First-principles data

According to GGA-PBEsol, MgCd2HgTe4 in Pm (at 4 GPa) has a V/N of 31.3 Å^3/atom.
At the r²SCAN level, Cu2TlAlSe4 in I-42m, no. 121 shows a formation energy of -0.52 eV atom⁻¹.